First-principles data

We ran r²SCAN+rVV10 on substitutional Te on the Ti site (TeTi) in baddeleyite-type titanium(IV) oxide (P2₁/c, #14) (1 in 16) and found that its substitution energy is 8.1 eV.

When substitutional Co on the Ni site (CoNi) in copper nickel phosphide (CuNiP) (F4̄3m, #216) (1 in 8) is calculated with r²SCAN, the substitution energy is 0.3 eV.

When substitutional P on the S site (PS) (site 3 of 5) in Zn₇S₅Te₂ (P1, #1) (1 in 10) is calculated with r²SCAN (remark: doubtful), the substitution energy is 2.0 eV.

We ran r²SCAN on substitutional Pt on the Be site (PtBe) in zinc-blende beryllium selenide (F4̄3m, #216) (1 in 27) (remark: doubtful) and found that its substitution energy is 3.5 eV.

We ran rVV10 on substitutional Sb on the S site (SbS) in 1T-titanium disulphide (1 in 18) and found that its substitution energy is 2.2 eV.

We ran r²SCAN on substitutional Co on the Si site (CoSi) in dimagnesium silicate (Fd3̄m, #227) (1 in 8) and found that its substitution energy is 6.6 eV.

When substitutional Co on the Cu site (CoCu) in Nb-Cu-Al compound NbCuAl₂ (P4/mmm, #123) (1 in 8) is calculated with GGA-PBEsol, the substitution energy is 0.3 eV.

We ran rVV10 on substitutional As on the Se site (AsSe) (site 4 of 6) in Hf₃TiS₂Se₆ (P3m1, #156) (1 in 18) and found that its substitution energy is 1.9 eV.

When substitutional Pb on the In site (PbIn) in Ag-In compound Ag₃In (C2/m, #12) (1 in 8) is calculated with GGA-PBEsol, the substitution energy is 0.7 eV.

When substitutional As on the Mn site (AsMn) in L21 MnCo₂Si (1 in 8) is calculated with HSE (remark: doubtful: it includes the strain energy of another functional's geometry), the substitution energy is 0.6 eV.

When substitutional Te on the Mo site (TeMo) (site 2 of 2) in zinc molybdenum oxide (Zn₃Mo₂O₉) (P2₁/m, #11) (1 in 4) is calculated with r²SCAN, the substitution energy is 5.3 eV.

We ran HSE06+D3(BJ) on substitutional Lu on the W site (LuW) in 2H-tungsten(IV) sulfide (1 in 8) (remark: doubtful: the cell isn't fully relaxed) and found that its substitution energy is 1.5 eV.